Calculated properties

MnRuGa2 [No. 139]; r2SCAN; rigidity modulus: 76 GPa; modulus of elasticity in tension: 197 GPa